Computed values

Sr substituting for Hf paired with interstitial Li in monoclinic HfO2 (total spin moment of 1 μB in the +2 charge state and 0 μB in the +1 charge state) was studied in DD-r2SCAN (remark: from an extrapolated curve; such values missed their lab check), where its relaxation energy (charge +2, from the geometry of charge +1) equals 1.21 eV and its Huang Rhys factor (charge +2, from the geometry of charge +1) equals 37.